In2O3 (Ia-3) with S on 2.08% of the O sites (9.5×10²⁰ cm⁻³), periodic array of neutral dopants, at the undoped r2SCAN lattice, no spin-orbit coupling / DFT (r2SCAN) (remark: not checked against measurements) / free carriers per dopant in the host bands: 0.00